Task: estimate the r2SCAN+U+rVV10 result for Ba2 Cr2 F11 Rb1 (I4/mmm).
Answer: calculated minimum direct band gap 4.18 eV

Q: What does DFT (r2SCAN) give for O6 Pb1 Te1 Zn1 (P312)?
A: The calculated minimum direct band gap is 1.30 eV.

Q: What does hybrid DFT (HSE06) give for Na1 Rb2 S4 Ta1 (Fddd)?
A: The calculated minimum direct band gap is 3.80 eV.

Task: estimate the DFT (r2SCAN) result for K1 Pt2 S6 Sc1 (C2/m).
Answer: calculated minimum direct band gap 1.76 eV